First-principles data

Al/GaN(000-1) / r2SCAN with HSE06 band edges (remark: this method failed its lab check) / Schottky barrier height for electrons 0.52 eV / Schottky barrier height for holes 2.63 eV [measured: Al on GaN: Schottky barrier for electrons = 0.8 eV (chemically cleaned, air-exposed surface, SXPS), Schottky barrier for holes = 2.5 eV (p-type, chemically cleaned, air-exposed, SXPS)]